{"formula": "BiYCeO2", "sg": "#107", "xc": "DFT (r2SCAN)", "ε2^inter(3 eV)": 4.5, "ε2^inter(5 eV)": 7.7}
{"formula": "Hg2AgTlCl6", "sg": "#15", "xc": "r2SCAN+rVV10", "energy above the ground-state hull [meV atom⁻¹]": 29, "E_coh [eV per atom]": 2.36, "crystal density [g/cm3]": 5.68, "spin-orbit-corrected formation energy per atom [eV per atom]": -0.848}
{"formula": "SnFe3Ta2", "sg": "#194", "xc": "DFT (r2SCAN)", "Drude plasma energy ħΩ_p [eV]": 1.73, "√⟨v_F²⟩ [×10⁵ m/s]": 1.60, "electrical resistivity times electron MFP [×10⁻¹⁶ Ω m²]": 29.0, "ħω_p,min [eV]": 1.65, "largest intraband plasma frequency [eV]": 1.87, "ρ0λ along the best axis [×10⁻¹⁶ Ω m²]": 24.3}
{"formula": "CsV3[BP2O8(OH)2]2·2H2O", "sg": "#12", "xc": "r2SCAN+U", "energy above the ground-state hull [meV atom⁻¹]": 0.0, "crystal density [g/cm3]": 3.14, "measured": "CsV3(H2O)2(B2P4O16(OH)4) (phase not stated): density 3.161 g/cm³ (monoclinic, X-ray density)"}